With r2SCAN ΔSCF on r2SCAN+rVV10 geometries, we obtain for a C atom (in C4H10AlO4; bonded to H, O and 2 C) of the adsorbed product of the step O-AlMe(OiPr)* + O3 → O-Al(OiPr)(CH2-OOOH)* (earlier: AlMe2(OiPr) monomer binds at O-H and loses Me as CH4) on α-cristobalite SiO2(101) with 4.9 single silanols per nm² (coverage 0.61 per nm²) (remark: not checked against measurements; the product may have lower forms) a C 1s XPS chemical shift vs. C bonded to H, O and 2 C in gaseous dimethylaluminium isopropoxide of -0.01 eV, an initial-state part of the C 1s shift (relative to C bonded to H, O and 2 C in gaseous AlMe2(OiPr)) of 0.59 eV and a final-state (screening) part of the C 1s shift (relative to C bonded to H, O and 2 C in gaseous AlMe2(OiPr)) of -0.60 eV.